{"compound": "LiNbO3-type lithium osmate", "system": "T = 300 K", "method": "r2SCAN", "a-axis κph within one 100 nm crystallite [W/mK]": 9.2, "lattice contribution to the thermal conductivity along b within one grain of size 100 nm [W/mK]": 9.2, "phonon thermal conductivity in the c direction inside one 100 nm grain [W/mK]": 12}
{"compound": "orthorhombic BaTm₂Se₄ (barium thulium selenide)", "space_group": "Pnma", "system": "T = 600 K", "method": "r2SCAN+rVV10", "a-axis κph within one 100 nm crystallite [W/mK]": 0.80, "lattice contribution to the thermal conductivity along b within one grain of size 100 nm [W/mK]": 1.6, "phonon thermal conductivity in the c direction inside one 100 nm grain [W/mK]": 0.88}
{"compound": "monoclinic strontium metaphosphate (SrP₂O₆)", "space_group": "P2₁/c", "system": "T = 300 K", "method": "r2SCAN", "a-axis κph within one 100 nm crystallite [W/mK]": 2.4, "lattice contribution to the thermal conductivity along b within one grain of size 100 nm [W/mK]": 1.1, "phonon thermal conductivity in the c direction inside one 100 nm grain [W/mK]": 1.2}
{"compound": "orthorhombic chromium(III) oxide chloride (CrOCl)", "space_group": "Pmmn", "system": "T = 300 K", "method": "r2SCAN+U+rVV10", "a-axis κph within one 100 nm crystallite [W/mK]": 25, "lattice contribution to the thermal conductivity along b within one grain of size 100 nm [W/mK]": 18, "phonon thermal conductivity in the c direction inside one 100 nm grain [W/mK]": 0.86}
{"compound": "monoclinic Ca₂LaInSe₄ (calcium lanthanum indium selenide)", "space_group": "P2/m", "system": "T = 600 K", "method": "r2SCAN+rVV10", "remark": "These force constants put the top of the spectrum at 230 cm⁻¹, where frozen waves give 243, so the fit is doubtful", "a-axis κph within one 100 nm crystallite [W/mK]": 0.91, "lattice contribution to the thermal conductivity along b within one grain of size 100 nm [W/mK]": 0.98, "phonon thermal conductivity in the c direction inside one 100 nm grain [W/mK]": 0.79}
{"compound": "InS", "space_group": "Pnnm", "system": "at 600 K", "method": "r2SCAN", "a-axis κph within one 100 nm crystallite [W/mK]": 1.0, "lattice contribution to the thermal conductivity along b within one grain of size 100 nm [W/mK]": 1.9, "phonon thermal conductivity in the c direction inside one 100 nm grain [W/mK]": 2.8}
{"compound": "orthorhombic Cs₂Li₃GaO₄ (cesium lithium gallium oxide)", "space_group": "Ibam", "system": "T = 300 K", "method": "r2SCAN", "a-axis κph within one 100 nm crystallite [W/mK]": 4.2, "lattice contribution to the thermal conductivity along b within one grain of size 100 nm [W/mK]": 3.6, "phonon thermal conductivity in the c direction inside one 100 nm grain [W/mK]": 0.76}
{"compound": "monoclinic PrSbO₄", "space_group": "P2₁/c", "system": "T = 600 K", "method": "r2SCAN", "a-axis κph within one 100 nm crystallite [W/mK]": 1.3, "lattice contribution to the thermal conductivity along b within one grain of size 100 nm [W/mK]": 1.9, "phonon thermal conductivity in the c direction inside one 100 nm grain [W/mK]": 2.2}
{"compound": "hexagonal La₃AuGeSe₇", "space_group": "P6₃", "system": "T = 600 K", "method": "r2SCAN+rVV10", "a-axis κph within one 100 nm crystallite [W/mK]": 0.60, "lattice contribution to the thermal conductivity along b within one grain of size 100 nm [W/mK]": 0.60, "phonon thermal conductivity in the c direction inside one 100 nm grain [W/mK]": 0.85}
{"compound": "monoclinic silicon diphosphate", "space_group": "P2₁/c", "system": "T = 300 K", "method": "r2SCAN", "a-axis κph within one 100 nm crystallite [W/mK]": 8.2, "lattice contribution to the thermal conductivity along b within one grain of size 100 nm [W/mK]": 4.8, "phonon thermal conductivity in the c direction inside one 100 nm grain [W/mK]": 7.1}
{"compound": "tetragonal Mg₁₄CdZnO₁₆ (magnesium cadmium zinc oxide)", "space_group": "P4/mmm", "system": "T = 300 K", "method": "r2SCAN", "a-axis κph within one 100 nm crystallite [W/mK]": 6.9, "lattice contribution to the thermal conductivity along b within one grain of size 100 nm [W/mK]": 6.9, "phonon thermal conductivity in the c direction inside one 100 nm grain [W/mK]": 8.7}
{"compound": "orthorhombic ZnCrN₂ (zinc chromium nitride)", "space_group": "Pna2₁", "system": "T = 600 K", "method": "r2SCAN", "a-axis κph within one 100 nm crystallite [W/mK]": 6.9, "lattice contribution to the thermal conductivity along b within one grain of size 100 nm [W/mK]": 6.7, "phonon thermal conductivity in the c direction inside one 100 nm grain [W/mK]": 6.9}